* TlKCl₄ (001) surface [I4₁/a, no. 88], 3.8 Å film: HSE12s computed band gap 4.76 eV